[BEEF-vdW] Al2O3 (Pbcn), Ge substituting for Al, 1 in 16 (remark: doubtful: the cell isn't fully relaxed): net spin magnetization integrated over the cell = 0.998 μB, largest local magnetic moment (spin contribution) = 0.340 μB
[r²SCAN] NaFeAlH6 (P312, #149), neutral O interstitial, 72-atom host supercell: net spin magnetization integrated over the cell = 2 μB
[B1WC] SrCaSi (P31m, #157), neutral N interstitial, 27-atom host supercell: net spin magnetization integrated over the cell = 1 μB, largest local magnetic moment (spin contribution) = 0.020 μB
[optB86b-vdW] Zr3SiO8 (I-42m, #121), neutral Zr monovacancy (8-fold site), 24-atom host supercell (remark: doubtful): net spin magnetization integrated over the cell = 0.401 μB, largest local magnetic moment (spin contribution) = 0.162 μB